Calculated properties

intermetallic Mg2Hf2Pt3 (R-3m), point defect Ta_Hf, 1 of 8 replaced | r2SCAN | substitution energy 1.58 eV
Mo2GaC MAX phase (P63/mmc), Bi substituting for Mo, 1 in 16 | r2SCAN | substitution energy 4.50 eV